A defect pair of a P substitutional on Si and a vanadium substitutional on Si in 4H-SiC (4H polytype, charge +1, spin 1/2, on the quasi-cubic site of Si and the quasi-cubic site of Si, about C1 symmetry, nucleus: Si with 4 C at 1.87 to 1.89 Å, 3.1 Å from the atom with the most spin) was studied in PBEsol on HSE06 geometries (remark: the isotropic part lacks core polarization), where its isotropic ²⁹Si hyperfine coupling a equals -34.8 MHz and its axial ²⁹Si hyperfine coupling b (A∥ = a + 2b) equals -2.27 MHz.

Within PBEsol on HSE06 geometries, a defect pair of a P substitutional on Si and a Ti substitutional on Si (P_Si–Ti_Si) in β-Si₃N₄ (charge -2, spin 1/2, about C1 symmetry, nucleus: Si with 4 N at 1.67 to 1.77 Å, 2.96 Å from the atom with the most spin) (remark: the isotropic part lacks core polarization) is found to have an isotropic ²⁹Si hyperfine coupling a of -23.0 MHz and an axial ²⁹Si hyperfine coupling b (A∥ = a + 2b) of -0.63 MHz.

A defect pair of a substitutional Pt impurity and a substitutional S impurity (Pt_Si–S_Si) in diamond cubic Si (charge -1, spin 1/2, about Cs symmetry, nucleus: Si with 1 Pt at 2.35 Å and 3 Si at 2.35 to 2.37 Å, 2.35 Å from the atom with the most spin, mean of 2 alike) was studied in hybrid DFT (HSE06) (remark: this charge is never the stable one; the isotropic part lacks core polarization), where its isotropic ²⁹Si hyperfine coupling a equals -133 MHz and its axial ²⁹Si hyperfine coupling b (A∥ = a + 2b) equals -14.3 MHz.